{"compound": "rutile MgF2", "space_group": "P42/mnm", "system": "+3% biaxial strain in the (110) plane, other dimensions held", "method": "QSGW", "calculated Eg [eV]": 13.39, "measured": "unstrained MgF2 (P42/mnm): band gap 12.0 eV"}
{"compound": "Sn₃P₄", "space_group": "P-43m, #215", "method": "HSE06", "calculated Eg [eV]": 1.52}